Within r²SCAN, Au<sub>2</sub>Pd (space group R-3m) is found to have a volume-normalised absorption cross-section of a small spherical particle in water over 400–700 nm of 22 μm²/μm³ and a volume-normalised absorption cross-section of a small spherical particle in water over 700–1350 nm of 4.1 μm²/μm³.

AgHgY<sub>2</sub> (space group Fm-3m) was studied in r²SCAN, where its volume-normalised absorption cross-section of a small spherical particle in water over 400–700 nm equals 21 μm²/μm³ and its volume-normalised absorption cross-section of a small spherical particle in water over 700–1350 nm equals 9.7 μm²/μm³.

Pt<sub>2</sub>Se<sub>2</sub>Y<sub>7</sub> (space group Imm2) was studied in r²SCAN, where its volume-normalised absorption cross-section of a small spherical particle in water over 400–700 nm equals 23 μm²/μm³ and its volume-normalised absorption cross-section of a small spherical particle in water over 700–1350 nm equals 6.9 μm²/μm³.

Ba<sub>5</sub>La<sub>3</sub>Se<sub>8</sub> (space group R-3m) was studied in r²SCAN+rVV10, where its volume-normalised absorption cross-section of a small spherical particle in water over 400–700 nm equals 3.6 μm²/μm³ and its volume-normalised absorption cross-section of a small spherical particle in water over 700–1350 nm equals 27 μm²/μm³.